First-principles data

r²SCAN+rVV10 predicts that a surface Ru atom (bonded to 6 Al and 4 Ru, and to Cl and Nb of the adsorbate; 0.2 Å above the adsorbate-free surface's top heavy atom) beside reacted NbCl5 (split into Cl3Nb (on Al and Ru) and 2 × Cl (on Al and Ru)) on bare RuAl(110) surface (adsorption density 1.00 nm⁻²) (remark: other products may be lower) has a smallest bonded Ru–Al distance of 2.55 Å, a maximum Ru–Al bond length of 2.75 Å, a minimum Ru–Ru bond length of 2.96 Å, a length of the longest ruthenium–ruthenium bond of 3.12 Å, an interatomic distance of the Ru-Cl bond (substrate to adsorbate) of 2.43 Å and an interatomic distance of the Ru-Nb bond (substrate to adsorbate) of 2.78 Å.